[LAK ΔSCF on r²SCAN geometries] amorphous In-Ga-Zn-O (In:Ga:Zn = 1:3:6), O atom (of a hydroxyl; neighbours Zn at 1.96 Å (which has 4 O), Zn at 2.01 Å (4 O); H at 0.969 Å; 0.97 Å from the defect) at interstitial H (charge -1; as a hydroxyl; nearest metals Ga at 2.3 Å, Zn at 2.3 Å, Zn at 2.6 Å, Zn at 2.7 Å and Zn at 2.8 Å) (remark: a learned potential made the glass; metals trap two of the electrons, and in HSE06 such forms are almost never as stable as charge +1; without the cell's charged background, about 0.2 eV higher per unit of positive charge): O 1s chemical shift in binding energy, referenced to the average of all O sites in the defect-free film = 0.26 eV
[r²SCAN ΔSCF on r²SCAN+rVV10 geometries] bare hexagonal La2O3(0001), surface O atom (bonded to 4 La; 0.7 Å below the adsorbate-free surface's top heavy atom) beside intact adsorbed acetylacetone (enol), coverage 0.83 per nm² (remark: its lab check passed, but had no case like this; the substrate's O line converged slowly; at best metastable, as a reacted form is lower; a little less sure, as it converged slowly): ΔEB(O 1s) relative to the substrate line = -0.11 eV, final-state relaxation term in BE(O 1s) − BE(substrate O 1s) = 0.11 eV
[PBEsol ΔSCF on r²SCAN geometries] monoclinic HfO₂ [P2₁/c, No. 14], substitutional titanium on the hafnium site complexed with substitutional calcium on the hafnium site, charge -2, atom: O with 1 Ti at 1.78 Å, 1 Hf at 2.13 Å and 1 Ca at 2.28 Å, 1.8 Å from the defect (remark: such values missed their lab check): O 1s core-level shift relative to the same site in the perfect crystal = -0.52 eV, O 1s BE shift referenced to the mean over O sites in the pristine host = -0.76 eV
[r²SCAN ΔSCF] amorphous In-Ga-O with In:Ga = 2:1, O atom (of a hydroxyl; neighbours Ga at 2.04 Å (which has 6 O), In at 2.32 Å (5 O), In at 2.39 Å (6 O); H at 0.971 Å; 0.97 Å from the defect) at interstitial H (charge +1; as a hydroxyl; nearest metals Ga at 2.4 Å, In at 2.6 Å, Ga at 2.9 Å, In at 2.9 Å and In at 3.1 Å) (remark: a learned potential made the glass; without the cell's charged background, about 0.2 eV higher per unit of positive charge): O 1s chemical shift in binding energy, referenced to the average of all O sites in the defect-free film = 1.82 eV
[r²SCAN ΔSCF on HSE06 geometries] Al₂O₃ (amorphous) on Ga₂O₃(2̄01) (β phase), O atom (bonded to 3 Al at 1.77 to 1.92 Å; 3.2 Å from the defect's centre; 3.2 Å into the amorphous Al2O3 from the interface) at an O vacancy with added H (charge +1; 0.9 Å into the amorphous Al2O3 from the interface) in a stack (remark: atoms' shifts narrowly missed their lab check; one small model of the interface; the glass has partly ordered): O 1s BE shift vs. the same atom without the defect = 0.64 eV
[HSE06 ΔSCF on r²SCAN geometries] amorphous Ga-Zn oxide (Ga:Zn = 1:2), O atom (neighbours Ga at 1.84 Å (which has 4 O), Zn at 1.92 Å (4 O), Zn at 2.15 Å (4 O), Zn at 2.32 Å (4 O); 2.53 Å from the defect) at an O vacancy holding one H (charge +1; as H on metal; the missing O was bonded to 4 Zn; nearest metals Zn at 1.7 Å, Zn at 2.0 Å, Zn at 2.2 Å, Zn at 2.7 Å and Zn at 3.2 Å) (remark: not checked against measurements; a learned potential made the glass; without the cell's charged background, about 0.2 eV higher per unit of positive charge): O 1s chemical shift in binding energy, referenced to the average of all O sites in the defect-free film = -0.13 eV
[HSE06 ΔSCF on r²SCAN geometries] amorphous In-Ga-Zn-O (In:Ga:Zn = 5:1:6), O atom (neighbours Zn at 2.01 Å (which has 4 O), Zn at 2.03 Å (4 O), In at 2.04 Å (5 O), In at 2.18 Å (6 O)), sample 7, generated by quenching, no defect introduced (remark: not checked against measurements; a learned potential made the glass): O 1s chemical shift in binding energy, referenced to the average of all O sites in the defect-free film = 0.17 eV
[r²SCAN ΔSCF] amorphous In-Ga-Zn-O (In:Ga:Zn = 2:3:1), O atom (of a hydroxyl; neighbours In at 2.20 Å (which has 6 O), In at 2.24 Å (5 O), In at 2.26 Å (5 O); H at 0.980 Å; 0.98 Å from the defect) at interstitial H (charge +1; as a hydroxyl; nearest metals Zn at 2.5 Å, Ga at 2.6 Å, In at 2.6 Å, In at 2.7 Å and In at 2.7 Å) (remark: a learned potential made the glass; without the cell's charged background, about 0.2 eV higher per unit of positive charge): O 1s chemical shift in binding energy, referenced to the average of all O sites in the defect-free film = 1.40 eV
[HSE06 ΔSCF on r²SCAN geometries] amorphous In-Zn-O with In:Zn = 2:1, O atom (neighbours Zn at 1.91 Å (which has 4 O), Zn at 1.92 Å (4 O), In at 2.09 Å (5 O), Zn at 2.11 Å (5 O); 3.36 Å from the defect) at an O vacancy holding one H (charge -1; as H on metal; the missing O was bonded to 3 In; nearest metals In at 1.9 Å, In at 2.0 Å, In at 2.7 Å, Zn at 3.0 Å and Zn at 3.1 Å) (remark: not checked against measurements; a learned potential made the glass; it may ionize in a larger cell; metals trap two of the electrons, and in HSE06 such forms are almost never as stable as charge +1; without the cell's charged background, about 0.2 eV higher per unit of positive charge): O 1s chemical shift in binding energy, referenced to the average of all O sites in the defect-free film = -0.10 eV
[HSE06 ΔSCF on r²SCAN+rVV10 geometries] amorphous Si₃N₄ with surface densities of 4.3 F per nm² and 4.3 NH per nm², O atom (in C2H3O2; bonded to C, and to Si of the surface) of reacted acetic acid (split into C2H3O2 (on Si) and H (on N)), adsorbed at a surface density of 0.86 × 10¹⁴ per cm² (remark: not checked against measurements; one small patch, and a learned potential made the glass; the surface is metastable, as it has a lower form; other products may be lower): chemical shift ΔEb of the oxygen 1s binding energy relative to oxygen bonded to carbon in AcOH vapour = -0.63 eV
[HSE06 ΔSCF on HSE06+D3(BJ) geometries] a-HfO₂/ML-WSe₂, O atom (bonded to 3 Hf at 1.98 to 2.15 Å; 5.1 Å from the defect's centre; 3.3 Å into the amorphous HfO2 from the interface) at a Se vacancy with added 2 F (charge 0; 1.3 Å into the monolayer WSe2 from the interface) in a stack (remark: atoms' shifts narrowly missed their lab check; one small model of the interface): EB − ⟨EB⟩ for O 1s (average taken inside the amorphous HfO₂ without the defect) = -0.03 eV
[r²SCAN ΔSCF on HSE06 geometries] SiO₂ on InGaZnO₄ (both amorphous), O atom (bonded to 3 Si at 1.76 to 1.81 Å; 4.7 Å from the defect's centre; 5.7 Å into the amorphous SiO2 from the other interface) at an O vacancy (charge +2; 3.0 Å into the amorphous SiO2 from the interface) in a stack (remark: atoms' shifts narrowly missed their lab check; one small model of the interface; includes a wider rearrangement of the stack; atoms move off their sites; not converged with the cell's size): O 1s BE shift vs. the same atom without the defect = 3.02 eV